Calculated properties

C5 Ta3 W2 (space group No. 71) by r2SCAN+SOC → DOS near E_F (about ±0.2 eV) 0.360 states/eV per atom
Mn2ZnGa (space group Fm-3m), (110) surface, 6.2 Å film by r2SCAN+rVV10 → DOS near E_F (about ±0.2 eV) 0.600 states/eV per atom, spin polarisation near the Fermi level -48.68 %, highest spin magnetic moment among all atomic sites 4.115 Bohr magnetons
(110)-oriented Co1 Ir4 surface (space group No. 87), 12.6-Å-thick slab by HSE → DOS near E_F (about ±0.2 eV) 0.553 states/eV per atom, spin polarisation near the Fermi level -11.44 %, highest spin magnetic moment among all atomic sites 2.328 Bohr magnetons
Cr5 Fe3 (space group No. 65) by TASK → DOS near E_F (about ±0.2 eV) 0.617 states/eV per atom, spin polarisation near the Fermi level 7.24 %, highest spin magnetic moment among all atomic sites 2.804 Bohr magnetons
(110)-oriented Cu1 La1 Ru1 Y1 surface (space group No. 216), 9.8-Å-thick slab by HSEsol+SOC (remark: doubtful) → DOS near E_F (about ±0.2 eV) 0.595 states/eV per atom
TiCoAl4 (space group Amm2), (010) surface, 3.9 Å film by HSE12 → DOS near E_F (about ±0.2 eV) 0.448 states/eV per atom
Zr4ZnGaC2 (space group P-6m2) by LDA → DOS near E_F (about ±0.2 eV) 0.637 states/eV per atom
(010)-oriented Sn5 Sr1 surface (space group No. 71), 13.9-Å-thick slab by LDA (remark: doubtful) → DOS near E_F (about ±0.2 eV) 0.630 states/eV per atom